We ran PBEsol on a sheet of MoReS4 and found that its density of electronic states g(E) within roughly 0.2 eV on either side of the Fermi level is 0.498 states/eV per atom.

We ran PBE on NbMo in Cmmm and found that its density of electronic states g(E) within roughly 0.2 eV on either side of the Fermi level is 0.637 states/eV per atom and its average electron speed at the Fermi level is 7.526 10⁵ m/s.

We ran LDA on ZrWMo2N4 in P2/m (at 3 GPa) and found that its density of electronic states g(E) within roughly 0.2 eV on either side of the Fermi level is 0.450 states/eV per atom.

We ran PBE on MnFe4 in I4/mmm (remark: doubtful) and found that its density of electronic states g(E) within roughly 0.2 eV on either side of the Fermi level is 0.944 states/eV per atom, its spin polarization near the Fermi level is 9.62 % and its maximum site-projected spin moment is 2.346 Bohr magnetons.

We ran PBE on rocksalt AlAs in Fm-3m ((001) plane strained biaxially by +1.5%) and found that its density of electronic states g(E) within roughly 0.2 eV on either side of the Fermi level is 0.408 states/eV per atom, its average electron speed at the Fermi level is 7.336 10⁵ m/s, its elastic strain energy is 4.915 meV per atom and its mean in-plane stress (negative in compression) is 2.534 GPa.

When LiPdGa2 in Fm-3m is calculated with AM05, the density of electronic states g(E) within roughly 0.2 eV on either side of the Fermi level is 0.234 states/eV per atom and the average electron speed at the Fermi level is 10.59 10⁵ m/s.

We ran r2SCAN+D3(BJ) on Cu6AlSn in Pmm2 and found that its density of electronic states g(E) within roughly 0.2 eV on either side of the Fermi level is 0.264 states/eV per atom.

When Re3B in Cmcm is calculated with AM05, the density of electronic states g(E) within roughly 0.2 eV on either side of the Fermi level is 0.546 states/eV per atom.

We ran r2SCAN on zincblende MoN and found that its density of electronic states g(E) within roughly 0.2 eV on either side of the Fermi level is 1.013 states/eV per atom and its average electron speed at the Fermi level is 3.987 10⁵ m/s.

We ran WC on VTaC2 in P4/mmm and found that its density of electronic states g(E) within roughly 0.2 eV on either side of the Fermi level is 0.491 states/eV per atom and its average electron speed at the Fermi level is 5.295 10⁵ m/s.

When AuHgPbSb2 in Cm is calculated with PBEsol, the density of electronic states g(E) within roughly 0.2 eV on either side of the Fermi level is 0.391 states/eV per atom.

We ran LDA on Al2B2N3P in P3m1 and found that its density of electronic states g(E) within roughly 0.2 eV on either side of the Fermi level is 0.220 states/eV per atom.